The band of the scissor of NH2 bonded to Hf and Si (mixed with the scissor of NH2 bonded to Si; 2 modes per cell) at the reacting site after the step N-H* + HfCl4 → N-HfCl3* + HCl on α-cristobalite SiO2(101) with 4.9 NH2 per nm² (1.6 nm² cell) was studied in r2SCAN+rVV10 (remark: such values missed their lab check in r2SCAN+rVV10; one of several forms of this termination; the product may have lower forms), where its ω_harm (intensity-weighted mean) equals 1567 cm^-1 and its ν̃_harm with H replaced by ²H equals 1161 cm^-1.
Within rev-vdW-DF2, the band of the Si-H stretch of SiH bonded to three Si (one mode per cell) at the reacting site after the step Si-H* + HfCp(NMe2)3 → Si-Hf(C5H5)(NMe2)2* + HNMe2 on Si(100)-(2×1):H with one H bonded to each Si of every dimer (1.2 nm² surface cell) (remark: the product may have lower forms) is found to have a vibrational frequency in the harmonic approximation of 2059 cm^-1.
The band of the bend of NH bonded to two Si (the lower in wavenumber of 2 such; one mode per cell) at the reacting site before the step N-H* + SiMe2(NMe2)2 → N-SiMe(NMe2)2* + CH4 on β-Si3N4(0001) with 6.0 NH2 and 6.0 NH per nm² (1.5 nm² cell) was studied in rev-vdW-DF2 (remark: such values missed their lab check in r2SCAN+rVV10; less sure, as it couples to atoms that were held), where its vibrational frequency in the harmonic approximation equals 781 cm^-1.
Within DFT-PBEsol, the band of the skeletal bend at W bonded to five F and two O (mixed with the Hf-F stretch of F bonded to Hf and W; skeletal bend at Hf bonded to F and six O; the 2nd highest in wavenumber of 3 such; 3 modes per cell) at the reacting site after the step O-H* + WF6 → O-WF5* + HF on hydroxylated (-111) surface of monoclinic HfO2 with 2.3 terminal OH/nm² and 2.3 bridging OH/nm² (1.3 nm² surface cell) (remark: such values missed their lab check in r2SCAN+rVV10; the product may have lower forms; less sure, as it couples to atoms that were held) is found to have an ω_harm (intensity-weighted mean) of 410 cm^-1.
The band of the O-H stretch of hydrogen-bonded OH bonded to two Al (the higher in wavenumber of 2 such; 2 modes per cell) at the reacting site after the step O-H* + O-MoF5* → (O)2MoF4* + HF (earlier: MoF6 binds at O-H and loses F as HF) on surface-hydroxylated α-Al2O3(0001) with bridge-bonded OH at an areal density of 15.3 nm⁻² (1.4 nm² surface cell) was studied in DFT-PBEsol (remark: such values missed their lab check in r2SCAN+rVV10; the product may have lower forms), where its ω_harm (intensity-weighted mean) equals 3458 cm^-1.